First-principles data

When Cr2Ru2N [P4/mmm] is calculated with PBEsol (remark: doubtful), the lattice parameter a is 3.797 Å, the cell parameter along the c axis is 3.888 Å, the density is 9.485 g/cm³, the nearest-neighbor distance averaged over all atoms is 2.065 Å and the average bond length from Ru to its 2 closest atoms is 2.314 Å.
We ran PBEsol on HgZnS2 [P3m1] and found that its lattice parameter a is 3.946 Å and its cell parameter along the c axis is 6.583 Å.